DFT results

* AlMe3 adsorbed on Si(111), with one CH3 on each top Si atom, molecular adsorption, coverage 0.87 nm⁻²: RPBE-D3//r2SCAN+rVV10 (remark: not checked against measurements) adsorption energy (against half a free Al2Me6 molecule) 0.00 eV
* AlMe3 adsorbed on GaN(10-10), with one F on each top Ga and one H on each top N, molecular adsorption, coverage 1.01 nm⁻²: RPBE-D3//r2SCAN+rVV10 (remark: not checked against measurements; at best metastable, as a reacted form is lower in r2SCAN+rVV10) adsorption energy (against half a free Al2Me6 molecule) -0.45 eV
* AlMe3 adsorbed on amorphous SiO2 with 4.1 F per nm², molecular adsorption, coverage 0.69 nm⁻²: rev-vdW-DF2//r2SCAN+rVV10 (remark: not checked against measurements; one small patch, and a learned potential made the glass; the surface is metastable, as it has a lower form; at best metastable, as a reacted form is lower in r2SCAN+rVV10) adsorption energy (against half a free Al2Me6 molecule) -0.03 eV
* AlMe3 adsorbed on hydroxylated monoclinic HfO2(-111), with 2.3 terminal OH, 2.3 bridging OH and 2.3 H2O per nm², molecular adsorption, coverage 0.76 nm⁻²: HSE06-D3//r2SCAN+rVV10 (remark: not checked against measurements; a bond of the surface opens) adsorption energy (against half a free Al2Me6 molecule) -1.16 eV
* adsorbed BH3 on a bare α-Al2O3 (0001) surface, molecular adsorption, coverage 0.73 nm⁻²: rev-vdW-DF2//r2SCAN+rVV10 (remark: not checked against measurements) adsorption energy (against half a free B2H6 molecule) -0.83 eV
* AlMe3 adsorbed on β-Si3N4(0001) with 6.0 OH and 6.0 NH per nm², coverage 0.67 per nm², intact: ωB97M-V//r2SCAN+rVV10 (remark: not checked against measurements; the surface is metastable, as it has a lower form) adsorption energy (against half a free Al2Me6 molecule) -0.70 eV
* clean GaAs(001)-c(4×4)α surface, reaction As2(g) → As2* (adsorption of a growth species), slab model with a 1.28 nm² lateral cell: rev-vdW-DF2//r2SCAN+rVV10 (remark: not checked against measurements) adsorption energy (negative if bound) -1.14 eV
* H-covered 2×2 AlN(0001) with adsorbed N adatoms, reaction InCH3(g) → InCH3* (adsorption of a growth species), slab model with a 1.00 nm² lateral cell: rev-vdW-DF2//r2SCAN+rVV10 (remark: not checked against measurements; a bond of the slab itself opens) adsorption energy (negative if bound) -1.22 eV